{"compound": "Fe_2 cluster on Si(100)-(2×1) with H on both dimer atoms, one apiece", "system": "lowest-energy structure found, surface reactions included", "method": "r2SCAN+rVV10", "remark": "an atom lies within the surface; the lowest form lies wholly beneath the top layer; it reacts with the surface, and a lower structure may well be missing", "d_min(Fe-Fe) in the cluster [Å]": 2.46, "shortest distance to a surface Si atom [Å]": 2.35, "net Hirshfeld spin moment of the cluster [μ_B]": 3.8, "metal–support adhesion energy of the whole cluster, with the free cluster held in its adsorbed shape (positive if bound) [eV]": 4.96}